* InBr₃ (indium bromide) [No. 12]: DFT-HSE06 computed energy band gap 3.68 eV